Computed values

When FeRbSe₂ (C2/c) (-0.8% equibiaxial strain in (010)) is calculated with LDA, the largest spin moment on one atom is 2.862 μB. When unstrained FeRbSe2 (C2/c) is measured, the ordered moment is 2.66 μB (for Fe, moment perpendicular to chain).

We ran PET-MAD-S 1.6 (machine-learned potential) on ordered Lu₂Te₂.₅S₀.₅ (Pm) and found that its transverse speed of sound in a polycrystal is 1.707 km/s and its elastic Debye temperature is 177.9 K.

We ran LDA on WMo2Cr (P4mm) and found that its theoretical band gap is 0.00 eV.

We ran HSE06 on Ru₂Nd₂GeSi (P4mm) (at 4 GPa) and found that its theoretical band gap is 0.00 eV.